Calculated properties

Within rev-vdW-DF2, the dissociation of adsorbed CH$_{3}$C(CH$_{2}$)CHC(CH$_{3}$)CH$_{2}$O into adsorbed CH$_{3}$C(CH)CHC(CH$_{3}$)CH$_{2}$O and H on Ru(0001) (remark: not checked against measurements) is found to have a reaction energy (each species adsorbed separately) of -0.53 eV.
the reaction Mo((CH3)3CN)* → Mo(CH3C(CH2)(CH3)N)* + H* on Si-terminated hexagonal MoSi2(10-11) was studied in r²SCAN+rVV10//rev-vdW-DF2 (remark: this method puts whole depositions too far uphill), where its reaction energy (each species adsorbed separately) equals -0.02 eV.
Within rev-vdW-DF2//r²SCAN+rVV10, the etch step *HfCl3 + *O + HF(g) + H2O(g) → *HfCl3-F + *O-H + H2O(g) (HF splitting its H-F bond over HfCl3 and O, with H2O as the proton's relay) on chlorinated m-HfO$_{2}$($\bar{1}$11) with Cl coverages of 2.3 nm⁻² terminal and 6.9 nm⁻² bridging (1.31 nm^2 surface supercell) (remark: not checked against measurements; includes the strain of a crowded layer) is found to have a reaction energy (from the separated reactants to the separated products) of 0.41 eV and a reaction energy (from the separated reactants to the separated products, at the best site found) of -0.28 eV.
CHCHC(CHC)CHC* + O* → CCHC(CHC)CHC* + OH* on Ni(111) was studied in rev-vdW-DF2 (remark: not checked against measurements), where its reaction energy (each species adsorbed separately) equals 0.22 eV.